Simulation summary

Compound	Space group	Functional	Bulk modulus B0 [GPa]
monoclinic ZnLi2F4	C2/m	DFT-r2SCAN	67
cubic Zn2PtTi	Fm-3m	DFT (LDA)	185
Ca6Sn2NF	Fm-3m	DFT-r2SCAN	50
trigonal ordered Ge0.125Si0.875O2	P3_121	DFT-r2SCAN	40